First-principles data

Task: estimate the r²SCAN result for Te-site-doped CdTe (F-43m) with 4.5×10²⁰ Cl atoms per cm³ (3.12% of that sublattice) (periodic array of neutral dopants, at the undoped r2SCAN+rVV10 lattice, site symmetry -43m) (remark: not checked against measurements).
Answer: ⟨dNN⟩ around Cl 2.823 Å, displacement of the Cl atom from its ideal lattice site 0.00 Å and avg. NN bond length of the replaced host atom (undoped) 2.822 Å